DFT results

K4NiF6 (R-3c) by r2SCAN+U → μ_0M_s 0.13 T